| Crystal | System | Method | Y-O distance (bond to the leaving group) [Å] |
|---|---|---|---|
| first intermediate of Y-O bond rupture in YF₂(H₂O)-OY(OH)₂(H₂O) (cluster representation of Y₂O₃) by H₂O₂ with an intact O-O bond, in water | 3 further explicit waters, etchant at 1 mol/L, a path on which the metal first binds the new group; at this point: with the bond whole and a new group other than water on the metal | B3LYP-D4/C-PCM | 2.268 |